At the EAM (force field) level, FeCoNi2Pt4 (I4/mmm) shows a bulk modulus of 218 GPa.
At the rev-vdW-DF2 level, the point defect W_Bi in La8Bi3Te4Se (R-3m) (site fraction 1/6) (remark: doubtful: it includes the strain energy of another functional's geometry) shows a substitution energy of 5.0 eV.
According to r2SCAN meta-GGA, La2AgCu3 (Fmmm) has a density of states within about 0.4 eV of the Fermi level of 0.646 states/eV per atom.
At the HSE06 hybrid DFT level, the (11-20) face of Zr4CuC2N (R-3m) (film thickness 6.6 Å) shows a work function of 2.8 eV.
According to r2SCAN meta-GGA, the point defect Ir_Ge (site 2 of 2) in 4H-Ge (P63/mmc) (site fraction 1/32) has a lattice constant a of 4.008 Å, a lattice constant c of 13.09 Å, a mean distance from the doped site to its 4 nearest neighbours of 2.379 Å and a change in volume per atom of -0.146 %.
At the r2SCAN meta-GGA level, the (010) face of Sr2Ni2Sn2N (C2/m) (film thickness 10.4 Å) shows a density of states within about 0.2 eV of the Fermi level of 0.468 states/eV per atom.
At the r2SCAN+rVV10 level, HfZrCoSi2 (C2/m) shows a formation energy of -0.9 eV per atom.
At the r2SCAN meta-GGA level, the (001) face of EuPtGe (P213) (film thickness 6.5 Å) shows a work function of 3.6 eV.
According to r2SCAN meta-GGA, the point defect Se_i^0 in ordered Cd0.6Zn0.4S0.2Se0.8 (Cm) (30-atom host supercell, chemical potentials taken from the elemental phases) has a formation energy of 1.7 eV.
At the DFT (PBEsol) level, the point defect W_Mo in TiMoC (I41md) (site fraction 1/10) shows a density of states within about 0.4 eV of the Fermi level of 0.650 states/eV per atom.
At the r2SCAN meta-GGA level, the (001) face of Ba2CoN2 (I4/mmm) (film thickness 6.3 Å) (remark: doubtful) shows an ionization potential of 1.5 eV.
At the HSE06 hybrid DFT level, the (101) face of Pt4Sn (I4/m) (film thickness 10.2 Å) shows a work function of 5.0 eV.